Computed values

r²SCAN gives orthorhombic LaNiMnGe2 (F222) a density of states within about 0.4 eV of the Fermi level of 0.424 states/eV per atom, a spin polarisation near the Fermi level of 7.43 %, a highest zone-centre vibration of the computed cell of 263.6 cm⁻¹ and a largest spin moment on one atom of 3.773 μB.
PBEsol+SOC gives CrNb2CN2 (Immm) a density of states within about 0.4 eV of the Fermi level of 0.478 states/eV per atom, a largest spin moment on one atom of 2.234 μB and a largest orbital moment on one atom, in size of 0.016 μB.
MS1 predicts that trigonal V3Mo3Al2C4 (P3m1) has a density of states within about 0.4 eV of the Fermi level of 0.603 states/eV per atom.
HSE06 predicts that Sr2SnSiGe (Pm) has a density of states within about 0.4 eV of the Fermi level of 0.287 states/eV per atom, a highest zone-centre vibration of the computed cell of 352.2 cm⁻¹ and an energy of mixing from Sr2SnGe2 and Sr2SnSi2 in the Cmmm structure of 0.511 meV/atom.
r2SCAN+SOC gives orthorhombic Zr2Zn2AlIn3 (Fmmm) a density of states within about 0.4 eV of the Fermi level of 0.253 states/eV per atom.
HSE06 gives rhombohedral Mg2AlB6 (R-3m) a density of states within about 0.4 eV of the Fermi level of 0.124 states/eV per atom.
OFR2 predicts that Nb3CoIr2Al6 (Cmmm) has a density of states within about 0.4 eV of the Fermi level of 0.363 states/eV per atom.
r²SCAN predicts that monoclinic ZrMg5 (P2/m) has a density of states within about 0.4 eV of the Fermi level of 0.617 states/eV per atom and a highest zone-centre vibration of the computed cell of 278.3 cm⁻¹.
HSE12 predicts that orthorhombic W3Zn2CdIn6 (Fmmm) (on the lattice of W3Zn2CdAl6) has a density of states within about 0.4 eV of the Fermi level of 0.068 states/eV per atom.
LDA predicts that orthorhombic NbRh2Zn (Fmmm) has a density of states within about 0.4 eV of the Fermi level of 0.409 states/eV per atom.
v2-sregTM predicts that orthorhombic Co2RhNi3Cd6 (Immm) has a density of states within about 0.4 eV of the Fermi level of 0.619 states/eV per atom, a spin polarisation near the Fermi level of -21.48 % and a largest spin moment on one atom of 1.558 μB.
optB88-vdW predicts that Ti4Zn (I4/mmm) has a density of states within about 0.4 eV of the Fermi level of 1.300 states/eV per atom.
AM05 gives monoclinic TaRu2Pt (C2/m) a density of states within about 0.4 eV of the Fermi level of 0.753 states/eV per atom.
LDA+SOC predicts that tetragonal Mn3CoSn8 (P422) has a density of states within about 0.4 eV of the Fermi level of 0.818 states/eV per atom, a largest spin moment on one atom of 3.137 μB and a largest orbital moment on one atom, in size of 0.045 μB.
HISS predicts that epsilon-TaN (P-62m) has a density of states within about 0.4 eV of the Fermi level of 0.065 states/eV per atom.
HSE06 predicts that trigonal GeSi5C5Sn (P3m1) has a density of states within about 0.4 eV of the Fermi level of 0.094 states/eV per atom.
MS-B86bl gives cubic RuNi3Si8 (Pm-3m) (+2.4% biaxial strain in the (001) plane, other dimensions held) a density of states within about 0.4 eV of the Fermi level of 0.238 states/eV per atom.
vdW-DF3-opt1 gives tetragonal La2Y4SnSiC2 (I4/mmm) a density of states within about 0.4 eV of the Fermi level of 0.469 states/eV per atom.
r²SCAN predicts that SrCaY2Au4Zn4 (C2/m) has a density of states within about 0.4 eV of the Fermi level of 0.580 states/eV per atom, a shear modulus (Hill average) of 23.79 GPa, a Young's modulus (Hill average) of 63.82 GPa, a highest zone-centre vibration of the computed cell of 189.0 cm⁻¹, an energy of mixing from SrYAu2Zn2 and CaYAu2Zn2 in the P-3m1 structure of 4.605 meV/atom and a Poisson's ratio (Hill average) of 0.341.
r²SCAN gives monoclinic MgAgS2O6 (C2/m) a density of states within about 0.4 eV of the Fermi level of 0.251 states/eV per atom and a highest zone-centre vibration of the computed cell of 1116 cm⁻¹.
HSEsol gives rhombohedral Zr2VMn (R-3m) (on the lattice of Zr2VW) a density of states within about 0.4 eV of the Fermi level of 0.651 states/eV per atom, a spin polarisation near the Fermi level of -18.95 % and a largest spin moment on one atom of 4.330 μB.
SOGGA gives monoclinic Y5Ge2O12 (C2/m) a density of states within about 0.4 eV of the Fermi level of 0.642 states/eV per atom.
PBEsol gives orthorhombic Ni4CuAgAl2 (Cmmm) a density of states within about 0.4 eV of the Fermi level of 0.428 states/eV per atom, a shear modulus (Hill average) of 67.73 GPa, a Young's modulus (Hill average) of 180.4 GPa, a highest zone-centre vibration of the computed cell of 331.4 cm⁻¹, an energy of mixing from Ni2CuAl and Ni2AgAl in the I4/mmm structure of 10.19 meV/atom and a Poisson's ratio (Hill average) of 0.332.
r2SCAN+SOC predicts that tetragonal Zr3Sc3Ru2Pd4 (I4/mmm) has a density of states within about 0.4 eV of the Fermi level of 0.634 states/eV per atom.
r²SCAN predicts that monoclinic La10PN (P2/m) has a density of states within about 0.4 eV of the Fermi level of 1.243 states/eV per atom, a shear modulus (Hill average) of 10.72 GPa, a Young's modulus (Hill average) of 28.53 GPa, a Poisson's ratio (Hill average) of 0.331, a longitudinal speed of sound in a polycrystal of 2.715 km/s and a transverse speed of sound in a polycrystal of 1.365 km/s.
LDA predicts that tetragonal CrSn2 (I4/mmm) has a density of states within about 0.4 eV of the Fermi level of 0.682 states/eV per atom.
r2SCAN+SOC predicts that tetragonal Mg4SrEr (I-4m2) has a density of states within about 0.4 eV of the Fermi level of 1.251 states/eV per atom, a largest spin moment on one atom of 2.573 μB and a largest orbital moment on one atom, in size of 1.113 μB.
vdW-DF2 gives rhombohedral Mg3InGe8 (R-3m) a density of states within about 0.4 eV of the Fermi level of 0.309 states/eV per atom.
LDA (VWN) predicts that cubic AuSnSb (F-43m) (remark: doubtful) has a density of states within about 0.4 eV of the Fermi level of 0.353 states/eV per atom.
r2SCAN+SOC predicts that orthorhombic HfScCo (Ima2) has a density of states within about 0.4 eV of the Fermi level of 1.012 states/eV per atom.
r²SCAN predicts that tetragonal CoIr2NiSi2 (I-4) has a density of states within about 0.4 eV of the Fermi level of 0.720 states/eV per atom, a highest zone-centre vibration of the computed cell of 464.8 cm⁻¹ and an energy of mixing from Ir3NiSi2 and Co3NiSi2 in the P-4m2 structure of 19.89 meV/atom.
r2SCAN+rVV10 gives cubic V3Cr (Fm-3m) a density of states within about 0.4 eV of the Fermi level of 1.339 states/eV per atom and an energy of mixing from V and Cr in the Im-3m structure of -28.60 meV/atom.